Simulation summary

According to MACE-MPA-0+D3(BJ) (machine-learned potential), In<sub>2</sub>GaAlO<sub>6</sub> (No. 146) (remark: without LO-TO splitting) has a highest zone-center phonon frequency of 649 cm-1.
According to LDA+U, LaLu<sub>2</sub>TiO<sub>6</sub> (No. 156) has a net magnetic moment of 0.1 μB/atom.